Calculated properties

unpassivated a-InGaZnO4, one impact of a neutral 15 eV Ar atom, incident along the normal, aimed at a point 0.1 Å from the middle of the widest gap between the top atoms, on a line that passes 1.13 Å from O 1.8 Å below the top and 1.83 Å from Zn 2.4 Å below the top, slab at 0 K, depths below the host's highest atom, negative above it | r2SCAN molecular dynamics (remark: the total energy wasn't well conserved; one trajectory, not a mean; a learned potential made the glass) | projectile kinetic energy at 1.3 fs: 15.02 eV | projectile kinetic energy at 8.9 fs: 14.88 eV | projectile kinetic energy at 16.7 fs: 13.72 eV | projectile kinetic energy at 25.1 fs: 9.92 eV | projectile kinetic energy at 34.9 fs: 7.31 eV | projectile kinetic energy at 46.1 fs: 5.97 eV
zinc-blende GaAs in F-43m, cubic, zinc–vacancy defect pair (ZnGa–VAs), charge +1, spin 1/2, about Cs symmetry, nucleus: Ga with 3 As at 2.45 to 2.46 Å, with the most spin | HSE06 (remark: this charge is never the stable one; the isotropic part lacks core polarization) | A_iso(⁶⁹Ga): 831 MHz | anisotropic part (A∥ − a_iso)/2 of the ⁶⁹Ga hyperfine interaction: 70.8 MHz
reaction Co(tmeda)Cl2* → Co(CH3N(CH2)CH2CH2N(CH3)CH3)Cl2* + H* on Si-terminated CoSi2(111) precovered with 5.4 CH3 per nm², 1.49 nm² cell, tmeda: tetramethylethylenediamine | RPBE//rev-vdW-DF2 (remark: the surface itself rearranges; any barrier to entering the layer is left out) | apparent activation barrier, referenced to the gas-phase reactant: 1.70 eV
reaction cyclo[C(CH3)CH2CH2CHCH]* → MeCpH* + H* on Hf/N-terminated HfN(100), MeCpH: 1-methylcyclopentadiene | RPBE//rev-vdW-DF2 (remark: not checked against measurements) | reaction energy with each species adsorbed separately: 0.03 eV
Nb2O5 in non-crystalline form, reaction Nb-O + HF → Nb-F + H-O of one molecule with one Nb-O bond, at one 1.88 Å bond picked for a low product, with the attacked Nb bonded to 5 O, and the leaving O to 2 Nb at an angle of 99° to the bond | r2SCAN+rVV10 (remark: this method missed its lab check on reaction energies; a learned potential made the glass; other bonds change too; the search is unsure in glasses with a metal; the molecule splits at another bond first; the attacked bond doesn't fully break) | G(products) − G(reactants) at 25 °C with each gas at 1 bar: -1.17 eV | G(products) − G(reactants) at 400 °C with each gas at 1 bar: -0.57 eV | G(products) − G(reactants) at 900 °C with each gas at 1 bar: 0.22 eV
hydroxylated m-ZrO2(-111) slab with 4.5 bridge-bonded OH per nm² of surface, surface Zr atom (bonded to 7 O, and to O of the adsorbate; 1.7 Å below the adsorbate-free surface's top heavy atom) beside intact adsorbed Si(OEt)4, coverage 0.75 per nm² | PBEsol ΔSCF on r2SCAN+rVV10 geometries (remark: its lab check passed, but had no case like this; a bond of the surface opens; less sure for a transition metal in a compound) | Zr 3d5/2 binding energy shift relative to the substrate peak: 0.28 eV
unpassivated Al(111) surface, reaction SiHMe3 → SiMe3* + H* (dissociative adsorption), 1.10 nm² cell | transition-state theory on rev-vdW-DF2//r2SCAN+rVV10 (remark: r2SCAN+rVV10 missed its lab check on barriers) | common logarithm of the barrier-crossing frequency per free site, in s⁻¹, from the gas at 1 Torr and 100 °C: -3.2 | common logarithm of the barrier-crossing frequency per free site, in s⁻¹, from the gas at 1 Torr and 200 °C: -2.2 | common logarithm of the barrier-crossing frequency per free site, in s⁻¹, from the gas at 1 Torr and 300 °C: -1.5 | common logarithm of the barrier-crossing frequency per free site, in s⁻¹, from the gas at 1 Torr and 400 °C: -1.0 | log10(k/s⁻¹) from the adsorbed state at 100 °C: 3.0 | log10(k/s⁻¹) from the adsorbed state at 200 °C: 5.0
wurtzite AlN in P63mc, Ge on Al's site next to Hf on Al's site, charge -2, atom: Ge with 3 N at 2.01 to 2.14 Å and 1 Hf at 2.47 Å, part of the defect | PBEsol ΔSCF on r2SCAN geometries (remark: such values missed their lab check) | Ge 2p core-level binding energy shift relative to substitutional Ge on the Al site in charge state +1: -3.55 eV
wurtzite ZnO, bismuth substitutional on zinc (BiZn), charge +2, spin 1/2, about C3v symmetry, nucleus: Zn with 4 O at 1.92 to 2.05 Å, 2.05 Å from the atom with the most spin, mean of 6 alike | HSE06 (remark: the isotropic part lacks core polarization) | principal component of A(⁶⁷Zn) with the smallest absolute value: -2.19 MHz | ⁶⁷Zn HFC tensor eigenvalue of intermediate magnitude: -3.02 MHz | principal component of A(⁶⁷Zn) with the largest absolute value: -3.37 MHz
hafnon (HfSiO4), tungsten substitutional on silicon (WSi) | HSE06 | nearest-neighbour distance d_NN of W (neighbour: O), charge +2: 1.74 angstrom | tungsten displacement from the lattice site in the +2 charge state: 0.00 angstrom | nearest-neighbour distance d_NN of W (neighbour: O), charge +1: 1.80 angstrom | tungsten displacement from the lattice site in the +1 charge state: 0.00 angstrom | nearest-neighbour distance d_NN of W (neighbour: O), charge 0: 1.83 angstrom | tungsten displacement from the lattice site in the 0 charge state: 0.05 angstrom
W(110), with half a layer of O in threefold hollows (2×1), reaction WF6 → WF5* + F* (dissociative adsorption), 1.13 nm² cell | rev-vdW-DF2//r2SCAN+rVV10 (remark: r2SCAN+rVV10 missed its lab check on barriers; a structure isn't fully relaxed; the saddle covers only part of the step; the saddle may be that of another motion) | energy barrier measured from the adsorbed state: 0.29 eV | saddle-point energy relative to the separated reactants: -0.05 eV | reverse activation barrier E_a(rev): 0.56 eV | effective energy barrier (largest climb from any state to any later state on the path): 0.29 eV
TiSi2 in Cmcm, Mn migration by the vacancy mechanism, on Ti's site, paired with a vacancy of Ti, axes a < c < b | RPBE on r2SCAN geometries (remark: not checked against measurements) | solute–vacancy binding enthalpy at 0 K (positive when the pair is bound): 0.04 eV
Pca2₁ ZrO2 with Si on 3.12% and Sn on 3.12% of the cation sites, stress-free, one quasi-random Zr30SiSnO64 cell | HSE06 (remark: not checked against measurements) | calculated E_gap (counting any defect levels): 5.50 eV
Pd(100) surface carrying 0.8 adsorbed chlorine atoms per nm², with no termination before adsorption, 1.21 nm² cell | r2SCAN+rVV10 (remark: its electronic state is in doubt; r2SCAN+rVV10's magnetism here may be an artefact; this method missed its lab check on level shifts) | work function (WF): 5.20 eV | work-function difference, modified minus unmodified surface: 0.07 eV
Si in Fd-3m, cubic, Rh_Si at the 60° perfect dislocation, Burgers vector 1/2⟨110⟩, line along ⟨110⟩, glide plane (111), core structure: glide set, with a 5/7 ring and its core atoms paired along the line, one defect per 15.4 Å of line | r2SCAN (remark: this method missed its lab check; the clean dislocation would itself be charged) | binding energy to the dislocation (positive = attractive) for a mid-gap Fermi level, charge state -1 at the core and +1 in the bulk: 1.13 eV
β-Si3N4 in P63/m, hexagonal, oxygen–oxygen defect pair (O_i–O_i), net spin 0 μB at charge 0 and 1 μB at charge -1, in a metastable form at charge 0 | HSE06 | acceptor ionization energy (0/-): 1.61 eV | (0/-) CTL below the CBM: 4.16 eV
Si:Ti (Fd-3m, [Ti] = 3.9×10²⁰ cm⁻³, 0.781% of Si sites), periodic array of neutral dopants, at the undoped r2SCAN lattice | r2SCAN (remark: not checked against measurements) | calculated ΔE_g from dopant-induced strain only: 0.006 eV
reaction Ti(HN(CH3)2)(N(CH3)2)2CpN* → Ti(N(CH3)2)2CpN* + HN(CH3)2* on N/Ti-terminated TiN(100) | r2SCAN+rVV10//rev-vdW-DF2 (remark: this method puts whole depositions too far uphill) | reaction energy with each species adsorbed separately: -1.37 eV
Ni(iPr-dad)2 adsorbed on Ni/Si-terminated NiSi(111) precovered with 3.9 I per nm², 1.54 nm² cell, iPr-dad: 1,4-diisopropyl-1,4-diazabutadiene | rev-vdW-DF2 (remark: this method missed its lab check on clean surfaces) | adsorption energy ΔE_ads (exothermic negative): -1.19 eV
amorphous InGaZnO_x (In/Ga/Zn molar ratio 1/3/6), O atom (neighbours Zn at 1.95 Å (which has 4 O), Zn at 1.96 Å (4 O), Zn at 2.01 Å (4 O), Zn at 2.11 Å (4 O); 2.0 Å from the defect) at an O vacancy (charge +2; the missing O was bonded to 1 Ga and 3 Zn; nearest metals Zn at 2.0 Å, Zn at 2.1 Å, Zn at 2.1 Å, Ga at 2.5 Å and Zn at 3.2 Å), 1 eV broadening, energy scale calibrated to ZnO's measured peak | r2SCAN with half a core hole (remark: such values missed their lab check; a learned potential made the glass) | O K-edge absorption onset at a cross section of 0.25 Mb: 531.79 eV | O K-edge XAS intensity-weighted average energy (IWAE, 528–548 eV): 538.80 eV | O K-edge NEXAFS peak position (1st of 4): 533.6 eV | energy of the 2nd of 4 maxima in the oxygen K-edge X-ray absorption spectrum: 536.8 eV | E_peak (O K-edge absorption, peak 3 of 4): 541.7 eV | energy of the 4th of 4 peaks in the oxygen K-edge X-ray absorption spectrum: 545.1 eV
AlIr in Pm-3m, cubic, osmium diffusing by the vacancy mechanism, on Ir's site, paired with a vacancy of Ir | optB86b-vdW on r2SCAN geometries (remark: not checked against measurements) | solute–vacancy binding enthalpy at 0 K (positive when the pair is bound): -0.06 eV
AlTi2C in P63/mmc, hexagonal, zinc substitutional on aluminum (ZnAl) | r2SCAN (remark: not checked against measurements) | solution energy of Zn relative to bulk Zn and bulk Al: 0.72 eV
wurtzite-phase Zn0.67Mg0.33O(0001) layer between two palladium (111) contacts held at the same potential, 8 cation planes thick, ordered alloy with zigzag chains of the rarer cation, fcc Pd strained to fit the film, abrupt single-domain model | HSE06 band edges on the r2SCAN+rVV10 line-up (remark: this method missed its lab check; sensitive to spin) | n-type Schottky barrier with polarisation pointing away from the interface: 1.08 eV | electron Schottky barrier height with polarization pointing toward the interface: 1.24 eV | hole barrier height for polarization directed away from the interface: 2.37 eV | p-type SBH (polarization into the interface): 2.22 eV
α-cristobalite SiO2(101) surface with 4.9 single silanol groups/nm², reaction O-W(NtBu)2(NMe2)* + NH2 → O-W(NtBu)2(NMeCH2)* + NH3 (hydrogen abstraction by a radical; following O-H* + W(NtBu)2(NMe2)2 → O-W(NtBu)2(NMe2)* + HNMe2; the grafted W is bonded to one O of the surface), 1.63 nm² cell | HSE06-D3(BJ)//r2SCAN+rVV10 (remark: not checked against measurements; depends by tenths of an eV on whether the radical is hydrogen-bonded; depends on whether the radical takes a hydrogen bond) | reaction barrier with respect to the adsorbed initial state: 0.20 eV | relative energy of the TS (separated reactants = 0): 0.03 eV | ΔE‡_rev (adsorbed products → TS): 1.00 eV | overall barrier E_b (biggest climb from any state to a downstream state, up to and including desorption): 0.20 eV
Al2O3 on SiO2 (both amorphous), interstitial H (charge -1; 1.4 Å into the amorphous SiO2 from the interface; nearest its centre are H at 0.0 Å, Al at 1.6 Å and O at 2.3 Å) in a stack | PBEsol on HSE06 geometries (remark: atoms' shifts narrowly missed their lab check; one small model of the interface) | defect-induced initial-state O 1s CLS of a single atom at 3.4 Å from the centre of the defect: -0.35 eV | defect-induced initial-state O 1s CLS of a single atom at 3.6 Å from the centre of the defect: -0.39 eV | defect-induced initial-state Si 2p CLS of a single atom at 3.8 Å from the centre of the defect: -0.40 eV | defect-induced initial-state Al 2p CLS of a single atom at 3.9 Å from the centre of the defect: -0.47 eV
Pt2Si in I4/mmm, tetragonal, free-standing [110] nanowire (d = 0.46 nm), 6 atoms per repeat, as Pt4Si2, 300 K, current along the wire | PBEsol on rescaled r2SCAN geometries (remark: not checked against measurements; partly reconstructed from the ideal cut) | G_ball (ΔE_F = -0.2 eV): 1.29 G₀ | G_ball (ΔE_F = -0.1 eV): 1.95 G₀ | G_ball (ΔE_F = +0.1 eV): 2.60 G₀ | G_ball (ΔE_F = +0.2 eV): 3.00 G₀
IrSi in Pnma, orthorhombic, migration of the helium interstitial, on the way He takes a site of Si and pushes that atom out | r2SCAN+rVV10 on rescaled r2SCAN geometries (remark: not checked against measurements; one hop wasn't confirmed by a DFT saddle, so a barrier may be higher) | migration energy E_m along [010] excluding zero-point energy: 1.08 eV | migration energy E_m along [010] including r2SCAN ZPE: 1.02 eV
ZnSnO3 in non-crystalline form, reaction Sn-O + H2 → Sn-H + H-O of one molecule with one Sn-O bond, mean over 3 typical bonds | rev-vdW-DF2 on r2SCAN+rVV10 geometries (remark: the same calculation in r2SCAN+rVV10 missed its lab check on reaction energies; a learned potential made the glass; the search is unsure in glasses with a metal; reducing the cations instead may be far more favourable; many such bonds gave no path; at some sites the attacked bond doesn't fully break) | reaction energy relative to the gas-phase molecule and the pristine glass (negative = exothermic): 1.30 eV
the reaction CO2* → CO* + O* on Ir(211) precovered with 9.1 O per nm², 1.09 nm² cell | r2SCAN+rVV10//rev-vdW-DF2 (remark: the same calculation in rev-vdW-DF2 missed its lab check on clean surfaces' barriers; the layer has a lower arrangement that the search missed; the layer rearranges into a higher form than its reference, and a lower one may exist; the search may have missed a lower arrangement of the layer; it binds differently on the clean surface) | ΔE_TS relative to the clean surface (gas-phase reference for both): 0.95 eV
wurtzite GaN in P63mc, hexagonal, iron interstitial defect (Fe_i), net spin 4 μB at charge +2 and 3 μB at charge +1 | r2SCAN (remark: such values missed their lab check) | emission FWHM at 0 K for hole capture in charge state +1: 0.31 eV
substitutional Pt on the Ni site in amorphous Ni60Nb40, mean over sites | r2SCAN (remark: this method missed its lab check; a learned potential made the glass; only 2 sites gave a value; sites were chosen for an easy hop of the host's atom) | ΔQ relative to Ni self-diffusion (ΔE_m − E_b, vacancy mechanism, E_b > 0 for attraction): -0.17 eV
gas-phase insertion reaction of SiHCl with HfF4 giving Hf(SiHClF)F3 | r2SCAN-D4//ωB97X-D3(BJ) (remark: the same calculation in ωB97M-V missed its lab check on activation energies) | 298 K enthalpy of the transition structure for elementary step 2 of 2 on the singlet PES relative to infinitely separated reactants: -94.6 kJ mol⁻¹